DFT results

When CsNbO3 (#160) is calculated with PBEsol (remark: doubtful: the cell is unstable against strain in DFT), the C11 is 156.3 GPa, the C12 is 47.22 GPa, the C13 is 15.78 GPa, the C33 is 164.3 GPa and the C44 is 9.54 GPa.
When AlCuNiZr (#216) is calculated with EAM (force field), the C11 is 101.0 GPa, the C12 is 105.2 GPa and the C44 is 50.26 GPa.
When MoO6Zn3 (#148) is calculated with PET-OMat-S (machine-learned potential) (remark: doubtful: the cell is unstable against strain in DFT), the C11 is 147.6 GPa, the C12 is 151.7 GPa, the C13 is 95.16 GPa, the C33 is 145.5 GPa and the C44 is 14.34 GPa.
When I3RbV (#194) is calculated with MACE-MPA-0 (machine-learned potential) (remark: not the ground state), the C11 is 22.07 GPa, the C12 is 10.64 GPa, the C13 is 5.29 GPa, the C33 is 28.40 GPa and the C44 is -0.84 GPa.
When KNa2Se4V (#121) is calculated with PET-MAD-S 1.6+D3(BJ) (machine-learned potential) (remark: doubtful: the cell is unstable against strain in DFT), the C11 is 48.02 GPa, the C12 is 16.37 GPa, the C13 is 13.93 GPa, the C33 is 28.69 GPa and the C44 is 5.91 GPa.
We ran PET-OMat-S (machine-learned potential) on Au5Si (#189) and found that its C11 is 145.1 GPa, its C12 is 145.2 GPa, its C13 is 116.2 GPa, its C33 is 138.3 GPa and its C44 is -17.66 GPa.
We ran PBEsol on Al5MoSc2 (#107) (remark: doubtful: the cell is unstable against strain in DFT) and found that its C11 is 110.5 GPa, its C12 is 131.1 GPa, its C13 is 74.88 GPa, its C33 is 177.1 GPa and its C44 is 38.34 GPa.
When NbAgRu (P63/mmc) is calculated with PBEsol (remark: doubtful: the cell is unstable against strain in DFT), the C11 is 194.0 GPa, the C12 is 329.7 GPa, the C13 is 110.7 GPa, the C33 is 396.8 GPa and the C44 is 15.68 GPa.
We ran MACE-MPA-0 (machine-learned potential) on BaCdCl2H2O2 (#156) and found that its C11 is 40.24 GPa, its C12 is 38.87 GPa, its C13 is 17.28 GPa, its C33 is 31.26 GPa and its C44 is 8.22 GPa.
We ran PBEsol on Cu2F6Te (#162) (remark: doubtful: the cell is unstable against strain in DFT) and found that its C11 is 86.65 GPa, its C12 is 72.28 GPa, its C13 is 84.59 GPa, its C33 is 121.6 GPa and its C44 is -26.03 GPa.
We ran WC on Ca2I6Sr (#189) (remark: doubtful: the cell is unstable against strain in DFT) and found that its C11 is 15.69 GPa, its C12 is 56.06 GPa, its C13 is 23.10 GPa, its C33 is 33.43 GPa and its C44 is 16.01 GPa.
When F6Na8S (#148) is calculated with PBEsol, the C11 is 54.86 GPa, the C12 is 32.58 GPa, the C13 is 14.49 GPa, the C33 is 34.93 GPa and the C44 is 9.61 GPa.
When AgBr2Cs (#166) is calculated with PET-OMat-S (machine-learned potential), the C11 is 15.38 GPa, the C12 is 27.68 GPa, the C13 is 15.67 GPa, the C33 is 31.24 GPa and the C44 is 5.93 GPa.
We ran PET-OMat-S (machine-learned potential) on AgCaGe2Si (#107) and found that its C11 is 58.80 GPa, its C12 is 79.63 GPa, its C13 is 55.00 GPa, its C33 is 94.77 GPa and its C44 is 21.19 GPa.
When SiTaTi (#129) is calculated with HSE06 (remark: doubtful: the cell is unstable against strain in DFT), the C11 is 181.0 GPa, the C12 is 219.1 GPa, the C13 is 90.92 GPa, the C33 is 369.9 GPa and the C44 is 80.31 GPa.
We ran PET-OMat-S (machine-learned potential) on AuSn2In (I-4m2) (remark: doubtful: the cell is unstable against strain in DFT) and found that its C11 is 32.56 GPa, its C12 is 68.83 GPa, its C13 is 38.85 GPa, its C33 is 50.57 GPa and its C44 is -7.23 GPa.
When AlLiS2 (#166) is calculated with vdW-DF2 (remark: doubtful: the cell is unstable against strain in DFT), the C11 is 98.12 GPa, the C12 is 30.53 GPa, the C13 is 13.58 GPa, the C33 is 169.6 GPa and the C44 is -12.70 GPa.
We ran PBEsol on AgGaO2 (#122) (remark: doubtful: the cell is unstable against strain in DFT) and found that its C11 is 125.2 GPa, its C12 is 145.2 GPa, its C13 is 104.6 GPa, its C33 is 113.8 GPa and its C44 is -26.47 GPa.
When LaNbSe4 (#88) is calculated with PBEsol (remark: doubtful: the cell is unstable against strain in DFT), the C11 is 77.78 GPa, the C12 is 47.33 GPa, the C13 is 40.91 GPa, the C33 is 65.65 GPa and the C44 is 6.36 GPa.
When ordered In0.75Ga0.25 (#221) is calculated with PBEsol (remark: doubtful: the cell is unstable against strain in DFT), the C11 is 36.50 GPa, the C12 is 54.95 GPa and the C44 is 6.99 GPa.
When F5HgK2 (#123) is calculated with PET-MAD-S 1.6 (machine-learned potential) (remark: doubtful: the cell is unstable against strain in DFT), the C11 is 33.28 GPa, the C12 is 6.62 GPa, the C13 is 14.49 GPa, the C33 is 77.71 GPa and the C44 is -33.10 GPa.
We ran MACE-MPA-0 (machine-learned potential) on HfMgPt4Zn2 (#123) and found that its C11 is 266.9 GPa, its C12 is 81.74 GPa, its C13 is 132.3 GPa, its C33 is 290.3 GPa and its C44 is 66.69 GPa.
When CuNbZn2 (#123) is calculated with PET-OMAD-S (machine-learned potential), the C11 is 161.6 GPa, the C12 is 85.18 GPa, the C13 is 134.4 GPa, the C33 is 142.0 GPa and the C44 is 101.8 GPa.
When AgBiCd (#186) is calculated with SevenNet-0 (machine-learned potential), the C11 is 56.64 GPa, the C12 is 60.12 GPa, the C13 is 45.88 GPa, the C33 is 59.11 GPa and the C44 is 8.63 GPa.
When LaLi4Rh2 (#139) is calculated with HSE06 (remark: doubtful: the cell is unstable against strain in DFT), the C11 is 31.64 GPa, the C12 is 92.73 GPa, the C13 is 45.34 GPa, the C33 is 116.3 GPa and the C44 is -17.63 GPa.
We ran SevenNet-0 (machine-learned potential) on Pd3Al (P63/mmc) and found that its C11 is 190.5 GPa, its C12 is 143.0 GPa, its C13 is 133.9 GPa, its C33 is 206.1 GPa and its C44 is -8.01 GPa.
When C4HfMoSi2 (#156) is calculated with SOGGA11 (remark: doubtful: the cell is unstable against strain in DFT), the C11 is 334.3 GPa, the C12 is 136.4 GPa, the C13 is 116.7 GPa, the C33 is 412.3 GPa and the C44 is -118.3 GPa.
We ran PET-OMAD-S (machine-learned potential) on Se5Sn4Zn (#79) and found that its C11 is -2.39 GPa, its C12 is 137.6 GPa, its C13 is 11.29 GPa, its C33 is 87.29 GPa and its C44 is 6.88 GPa.
We ran SevenNet-0 (machine-learned potential) on As2BaRu (#166) (remark: doubtful: it relaxed to a cell whose proportions differ from the given one's by over 8%) and found that its C11 is 102.6 GPa, its C12 is 116.6 GPa, its C13 is 56.10 GPa, its C33 is 88.16 GPa and its C44 is 13.25 GPa.
We ran HSE06 on Au2Ta (#139) (remark: doubtful: the cell is unstable against strain in DFT) and found that its C11 is 178.5 GPa, its C12 is 239.3 GPa, its C13 is 197.0 GPa, its C33 is 206.3 GPa and its C44 is 93.85 GPa.
We ran MACE-MPA-0 (machine-learned potential) on CuGaPdZn (#216) and found that its C11 is 116.5 GPa, its C12 is 119.3 GPa and its C44 is 53.53 GPa.
We ran PET-OMAD-S (machine-learned potential) on K3NbS4 (I-43m) (remark: doubtful: the cell is unstable against strain in DFT) and found that its C11 is 44.24 GPa, its C12 is 4.57 GPa and its C44 is -7.34 GPa.